Calculated properties

Compound & Space group & System & Method & Remark & E$_{vac}$ − E$_{VBM}$ [eV] \\
\hline
Ba2Se3 & P-1 & (010) surface, 9.8 Å film & TASK & - & 3.73 \\
PRuS & P2$_{1}$/c, no. 14 & (100) facet, 16.0 Å slab & HISS+SOC & - & 5.85 \\
SSeZr & Pmn2$_{1}$, no. 31 & 2D sheet, layer count 3 & rVV10 & doubtful & 5.94 \\
ordered Mg$_{0.25}$Cd$_{0.75}$Se$_{0.25}$Te$_{0.75}$ & P3m1, no. 156 & (11-20) facet, 4.5 Å slab & LDA & - & 5.89 \\
Zr2Pd2AlSb & I-42d & (110) surface, 11.0 Å film & mTASK & - & 3.30 \\
ordered Sr$_{0.5}$Ca$_{1.5}$Ge & Pmc2$_{1}$, no. 26 & (010) facet, 9.0 Å slab & r2SCAN & - & 2.41 \\
As$_{2}$CuMn$_{2}$O$_{8}$ & P-1, no. 2 & (001) facet, 12.3 Å slab & HSE12 & - & 7.46 \\
FePtSb$_{2}$Ti$_{2}$ & I-42d, no. 122 & (110) facet, 6.4 Å slab & HSE06 & - & 4.68 \\
BaCd$_{2}$Cs$_{2}$O$_{4}$ & C2/m, no. 12 & (010) facet, 4.0 Å slab & SCAN+rVV10 & - & 3.20 \\
Cd4ZnS4Se & Imm2 & (100) surface, 8.1 Å film & r2SCAN & - & 6.04 \\
MoS$_{10}$Ta$_{2}$W$_{2}$ & Cm, no. 8 & 2D sheet, 1L nanosheet & HSE06+D3(BJ) & - & 6.16 \\
Mo2S2SeTe & - & sheet & LDA & doubtful & 5.18 \\
GaIn$_{5}$Sb$_{6}$ & C2, no. 5 & (100) facet, 6.8 Å slab & HISS+SOC & - & 5.05 \\
Ba2GeBi2 & C2/m & (010) surface, 9.2 Å film & HSE06 & - & 3.44 \\
Mg2ZnTe3 & Cc & (010) surface, 6.7 Å film & HSE06 & - & 6.19 \\
PtS$_{6}$SnTi & R3, no. 146 & 2D sheet, layer count 2 & LDA & doubtful: the cells may differ in a second way, such as a distortion that only some of them made, so their differences needn't come from the stated change & 6.70 \\
CdZn2Se3 & P31m & (10-10) surface, 12.2 Å film & r2SCAN & - & 5.94 \\
CaN$_{2}$Ti & Pmmn, no. 59 & (100) facet, 9.0 Å slab & r²SCAN+rVV10 & - & 3.84 \\
Se$_{2}$Te & R-3m, no. 166 & 2D sheet, layer count 3 & HISS & - & 5.94 \\
silver aluminum disulfide & Pna2$_{1}$, no. 33 & (100) facet, 13.2 Å slab & optB88-vdW & - & 6.07 \\
ordered AlP$_{0.2}$Sb$_{0.8}$ & I-4, no. 82 & (100) facet, 9.5 Å slab & LDA & - & 4.82 \\
Mo$_{2}$S$_{5}$TeW & Cm, no. 8 & 2D sheet, 1L nanosheet & HSE06+D3(BJ) & doubtful & 5.59 \\
tungsten(IV) telluride & - & Se$_\text{Te}$ in a sheet, 7.14% Se substitution & LDA & doubtful & 5.05 \\
Pb$_{5}$S$_{7}$Sn$_{2}$ & P-1, no. 2 & (001) facet, 9.2 Å slab & SOGGA & - & 4.55 \\